[r2SCAN+rVV10] LiBa2LuSi2 (space group Pccm), (100) facet: surface energy = 0.43 J/m2
[r2SCAN+rVV10] Tl2CaF4 (space group I4/mmm), (001) surface: surface energy = 0.15 J/m2
[r2SCAN+rVV10] BaNiRuAs2 (space group P4/nmm), (001) facet, spin-restricted: surface energy = 0.88 J/m2
[r2SCAN meta-GGA] TiIrGe (space group Pnma), (101) facet: surface energy = 1.85 J/m2
[r2SCAN meta-GGA] Pd6P (space group I4/mmm), (114) facet: surface energy = 1.42 J/m2
[GGA-PBE] CaLu3O2N2 (space group P4/mmm), (100) facet: surface energy = 0.95 J/m2
[r2SCAN+rVV10] Li2PdBi (space group F-43m), (331) facet: surface energy = 0.81 J/m2
[r2SCAN meta-GGA] RaBa3Cu2Si2 (space group Pmmn), (001) facet: surface energy = 0.27 J/m2